Calculated properties

With PW91, we obtain for Hg substituting for Ga (4-fold site) in GaVC2 (P3m1) (1 in 8) (remark: doubtful: it includes the strain energy of another functional's geometry) a substitution energy E_sub of 1.67 eV.

With SevenNet-l3i5 (machine-learned potential), we obtain for F substituting for O (site 1 of 2) in LuIn2GaO6 (R3) (1 in 24) a substitution energy E_sub of -0.39 eV.

With r²SCAN, we obtain for zinc incorporated on the aluminum sublattice (5-fold site) in BaAl₄ intermetallic (I4/mmm, No. 139) (1 in every 20 substituted) a substitution energy E_sub of -0.14 eV.

Calculations on Al substituting for Pb in La2PbS4 (I-42d) (1 in 4) with PBE (remark: doubtful) yield a substitution energy E_sub of -0.05 eV.

Calculations on sulfur incorporated on the phosphorus sublattice in CuAu-type In₀.₅Ga₀.₅P (1 in every 16 substituted) with PBEsol yield a substitution energy E_sub of 0.27 eV.

With RPBE+D3, we obtain for tellurium incorporated on the phosphorus sublattice in Al₃PAs₂ (Imm2, No. 44) (1 in every 5 substituted) (remark: doubtful: it includes the strain energy of another functional's geometry) a substitution energy E_sub of 1.44 eV.

Calculations on Se substituting for S (next to 5 Zr) in HfZr3Si4S4 (I4mm) (1 in 8) with LAK (remark: doubtful: it includes the strain energy of another functional's geometry) yield a substitution energy E_sub of 0.80 eV.

With revPBE, we obtain for tellurium incorporated on the arsenic sublattice (next to 4 Ga) in Ga₂AlAs₃ (gallium aluminum arsenide) (P3m1, No. 156) (1 in every 12 substituted) (remark: doubtful: it includes the strain energy of another functional's geometry) a substitution energy E_sub of 0.71 eV.

Calculations on chlorine incorporated on the sulfur sublattice in MoTaS₂Se₂ (P6̄m2, No. 187) (1 in every 8 substituted) with r2SCAN+rVV10 (remark: doubtful: it includes the strain energy of another functional's geometry) yield a substitution energy E_sub of -0.70 eV.

With LDA, we obtain for chlorine incorporated on the selenium sublattice (next to 3 Sc) in Pb₂Sc₂Se₅ (lead scandium selenide) (P3̄m1, No. 164) (1 in every 20 substituted) (remark: doubtful: it includes the strain energy of another functional's geometry) a substitution energy E_sub of -1.12 eV.

With PET-MAD-S 1.6 (machine-learned potential), we obtain for nitrogen incorporated on the carbon sublattice (3-fold site) in TiAl₃C₃ (titanium aluminum carbide) (P6₃/mmc, No. 194) (1 in every 18 substituted) a substitution energy E_sub of -1.33 eV.

With PBE, we obtain for Mg substituting for In (site 5 of 6) in In6Al2N7As (Cm) (1 in 12) a substitution energy E_sub of -1.52 eV.

Calculations on sulfur incorporated on the nitrogen sublattice (site 1 of 2) in beta-silicon nitride (1 in every 16 substituted) with SevenNet-0+D3(BJ) (machine-learned potential) yield a substitution energy E_sub of 3.29 eV.

Calculations on Ti substituting for Mo in β-MoGe2 (I4/mmm) (under +1% of biaxial strain in the (001) plane, 1 in 9) with SevenNet-l3i5 (machine-learned potential) yield a substitution energy E_sub of -0.12 eV.

Calculations on Tl substituting for Pb (next to 6 Te) in Pb2MgSeTe2 (P3m1) (1 in 8) with PBE (remark: doubtful: it includes the strain energy of another functional's geometry) yield a substitution energy E_sub of 0.59 eV.

Calculations on Hf substituting for Sc (site 1 of 2) in Sc2TaNbO8 (P2) (1 in 4) with SevenNet-0+D3(BJ) (machine-learned potential) yield a substitution energy E_sub of 0.26 eV.

With PBEsol, we obtain for nitrogen incorporated on the oxygen sublattice (next to 2 Ir and 1 Ru) in RuIrO₄ (ruthenium iridium oxide) (Cmmm, No. 65) (-1.5% biaxial strain in the (100) plane ({110} in the parent tetragonal cell), 1/16 doping) a substitution energy E_sub of 1.97 eV.

Calculations on copper incorporated on the palladium sublattice in MgCu2-type BaPd₂ (1 in every 16 substituted) with PBE (remark: doubtful: it includes the strain energy of another functional's geometry) yield a substitution energy E_sub of 0.93 eV.

With PBE+D3(BJ), we obtain for antimony incorporated on the zinc sublattice in HgI2-type zinc chloride (1 in every 8 substituted) a substitution energy E_sub of 2.76 eV.

With rev-vdW-DF2, we obtain for bismuth incorporated on the molybdenum sublattice (next to 6 Se) in MoSSe (P6̄m2, No. 187) (1 in every 8 substituted) (remark: doubtful) a substitution energy E_sub of 5.73 eV.

With PBE, we obtain for indium incorporated on the molybdenum sublattice (site 2 of 2) in molybdenum mononitride (P6₃/mmc, No. 194) (1 in every 16 substituted) a substitution energy E_sub of 3.07 eV.

Calculations on nitrogen incorporated on the oxygen sublattice (site 2 of 4) in ordered Cd₀.₂₅Zn₀.₇₅O (P3m1, No. 156) (1 in every 16 substituted) with SevenNet-0 (machine-learned potential) yield a substitution energy E_sub of 4.35 eV.

With PBE+D3(BJ), we obtain for lead incorporated on the magnesium sublattice (next to 6 Cd and 6 Mg) in Mg₂Cd intermetallic (Cmcm, No. 63) (1 in every 24 substituted) (remark: doubtful: it includes the strain energy of another functional's geometry) a substitution energy E_sub of 0.39 eV.

With LDA, we obtain for Bi substituting for Ge (next to 1 S and 2 Se) in SnGe3SSe3 (Pm) (1 in 12) (remark: doubtful: it includes the strain energy of another functional's geometry) a substitution energy E_sub of 0.57 eV.